First-principles data

r2SCAN predicts that SrYCuSe₂S in Cmcm, #63 (at 300 kelvin) has a median speed (heat carriers along the worst direction) of 1.8 km/s and a median lifetime (heat carriers along the worst direction) of 16 ps.
r²SCAN+rVV10 gives Sr2MnGaTe5 in Cmc21 (at 300 K) a median speed (heat carriers along the best direction) of 1.1 km/s and a median lifetime (heat carriers along the best direction) of 5.8 ps.
r²SCAN+rVV10 predicts that K2ZnTe2 in Ibam (at 300 K) has a median speed (heat carriers along the best direction) of 1.2 km/s and a median lifetime (heat carriers along the best direction) of 7.2 ps.
r²SCAN+rVV10 gives VSbSe₃ in Pnma, #62 (at 300 kelvin) a median speed (heat carriers along the best direction) of 1.6 km/s and a median lifetime (heat carriers along the best direction) of 12 ps.
r²SCAN+rVV10 predicts that BaMg₂Sb₂ in I4/mmm, #139 (at 600 kelvin) has a median speed (heat carriers along the worst direction) of 1.5 km/s and a median lifetime (heat carriers along the worst direction) of 4.6 ps.
r²SCAN+rVV10 gives Cs2Pd3Se4 in Fmmm (at 300 K) a median speed (heat carriers along the best direction) of 1.1 km/s and a median lifetime (heat carriers along the best direction) of 10 ps.
r²SCAN+U gives KVOF₃ in Pnma, #62 (at 300 kelvin) a median speed (heat carriers along the worst direction) of 2.0 km/s and a median lifetime (heat carriers along the worst direction) of 4.8 ps.
r²SCAN+rVV10 predicts that YVSe4 in P-1 (at 600 K) has a median speed (heat carriers along the worst direction) of 1.0 km/s and a median lifetime (heat carriers along the worst direction) of 16 ps.
r2SCAN predicts that brannerite-type cadmium metavanadate (at 600 kelvin) has a median speed (heat carriers along the worst direction) of 1.9 km/s and a median lifetime (heat carriers along the worst direction) of 0.80 ps.
r²SCAN+rVV10 predicts that CuGeS₃ in P2₁/m, #11 (at 300 kelvin) has a median speed (heat carriers along the best direction) of 2.2 km/s and a median lifetime (heat carriers along the best direction) of 7.6 ps.
r2SCAN predicts that SrRuSbO₆ in P312, #149 (at 300 kelvin) has a median speed (heat carriers along the best direction) of 2.2 km/s and a median lifetime (heat carriers along the best direction) of 12 ps.
r²SCAN+rVV10 predicts that NbSe3 in P21/m (at 600 K) has a median speed (heat carriers along the worst direction) of 1.2 km/s and a median lifetime (heat carriers along the worst direction) of 31 ps.
r2SCAN predicts that KV₅Se₈ in Cm, #8 (at 600 kelvin) has a median speed (heat carriers along the worst direction) of 1.5 km/s and a median lifetime (heat carriers along the worst direction) of 5.9 ps.
r2SCAN predicts that CsNp(PO₄)₂ in P3̄, #147 (at 300 kelvin) has a median speed (heat carriers along the best direction) of 1.4 km/s and a median lifetime (heat carriers along the best direction) of 4.7 ps.
r²SCAN+rVV10 predicts that RbMgAuSe₂ in Cmme, #67 (at 300 kelvin) has a median speed (heat carriers along the worst direction) of 1.1 km/s and a median lifetime (heat carriers along the worst direction) of 6.1 ps.
r2SCAN gives Ba₃Sc₂H₂O₅ in I4/mmm, #139 (at 600 kelvin) a median speed (heat carriers along the best direction) of 2.6 km/s and a median lifetime (heat carriers along the best direction) of 7.7 ps.